Calculated properties

r²SCAN, against HSE06's band edges gives an O monovacancy (V_{O}) in forsterite (Mg2SiO4) a thermal ionisation energy of the V_O donor to the conduction band of 3.42 eV and a deepest defect transition level, from the nearer of the VBM and CBM of 3.28 eV.